DFT results

r2SCAN meta-GGA predicts that orthorhombic Mn$_6$Ga$_5$Al (space group Cmmm, orthorhombic) has a DOS at the Fermi level of 0.32 per eV per atom.

r2SCAN+rVV10 gives hexagonal LaAlBi$_2$ (space group P6/mmm, hexagonal) a DOS at the Fermi level of 0.26 per eV per atom.

r2SCAN+rVV10 predicts that AuScSnTe3 (space group Cmcm) has a DOS at the Fermi level of 0.10 per eV per atom.

r2SCAN meta-GGA predicts that tetragonal BaRu$_2$Ge$_2$ (space group I4/mmm, tetragonal) has a DOS at the Fermi level of 0.37 per eV per atom.

r2SCAN meta-GGA gives monoclinic Ca$_2$ScHfO$_6$ (space group P2$_1$/c, monoclinic) a DOS at the Fermi level of 0.73 per eV per atom.

r2SCAN meta-GGA predicts that tetragonal Zr$_5$Ru$_4$Pt (space group P4/mmm, tetragonal) has a DOS at the Fermi level of 0.61 per eV per atom.

r2SCAN meta-GGA predicts that orthorhombic Hf$_6$MoFe$_5$ (space group Cmmm, orthorhombic) has a DOS at the Fermi level of 0.60 per eV per atom.

r2SCAN meta-GGA gives orthorhombic LaTc$_2$C$_2$ (space group Fddd, orthorhombic) a DOS at the Fermi level of 0.41 per eV per atom.

r2SCAN meta-GGA gives rhombohedral CaAu$_9$Bi$_2$ (space group R$\bar{3}$m, rhombohedral) a DOS at the Fermi level of 0.37 per eV per atom.

r2SCAN meta-GGA predicts that Ce3Ag4Ge4 (space group Immm) has a DOS at the Fermi level of 0.44 per eV per atom.

r2SCAN meta-GGA predicts that tetragonal YPd$_4$Ge$_2$ (space group P4$_2$/mnm, tetragonal) has a DOS at the Fermi level of 0.46 per eV per atom.

r2SCAN meta-GGA predicts that monoclinic Cu$_3$Se$_2$Cl (space group Cc, monoclinic) has a DOS at the Fermi level of 0.64 per eV per atom.

r2SCAN meta-GGA gives monoclinic Ag$_4$OF (space group P2/m, monoclinic) a DOS at the Fermi level of 0.21 per eV per atom.

r2SCAN meta-GGA predicts that orthorhombic ZrIr (space group Cmcm, orthorhombic) has a DOS at the Fermi level of 0.33 per eV per atom.

r2SCAN meta-GGA predicts that orthorhombic Ti$_3$SnH$_2$ (space group Ama2, orthorhombic) has a DOS at the Fermi level of 0.57 per eV per atom.

r2SCAN meta-GGA predicts that Y4MgAuZn2 (space group R-3m) has a DOS at the Fermi level of 0.67 per eV per atom.